Calculated properties

When BaLaScHfO6 [R3, rhombohedral] is calculated with r²SCAN0 (remark: doubtful: it includes the strain energy of another functional's geometry), the E_mix (ref. BaLa2HfO6 and BaSc2HfO6, both R3) is -15.07 meV/atom.